First-principles data

DFT (r2SCAN) run on Al15Ca4 in R-3m, (0001) slab finished: E_surf = 0.6 J m⁻²
DFT (r2SCAN) run on Ir7Mn4Ge6 in Im-3m, (3 2 1) slab finished: E_surf = 1.7 J m⁻²
DFT (r2SCAN) run on hexagonal VSi2, (10-11) slab finished: E_surf = 2.1 J m⁻²
DFT (r2SCAN) run on V2TiC2 in R-3m, (01-18) slab finished: E_surf = 2.5 J m⁻²
r2SCAN+rVV10 run on CuInSeS in I212121, (110) surface finished: E_surf = 0.6 J m⁻²
DFT (r2SCAN) run on NbNiAl in Amm2, (311) surface finished: E_surf = 2.4 J m⁻²
DFT (r2SCAN) run on epsilon-Ag2V4O11 in C2/m, (100) surface finished: E_surf = 0.3 J m⁻²
DFT (LDA) run on La5Pb3 in P63/mcm, (11-22) surface finished: E_surf = 0.9 J m⁻²
DFT (r2SCAN) run on Ca6PtAg5 in Cmmm, (111) surface (remark: perhaps lowered by a distortion) finished: E_surf = 0.7 J m⁻²
r2SCAN+rVV10 run on UBaO3 in Pnma, (1 0 0) slab finished: E_surf = 0.9 J m⁻²
r2SCAN+rVV10 run on Pb2Cs2Te3 in I2_13, (3 2 1) slab (remark: may be polar) finished: E_surf = 0.2 J m⁻²
DFT (r2SCAN) run on Nb2B in I4/mcm, (3 1 0) slab finished: E_surf = 3.0 J m⁻²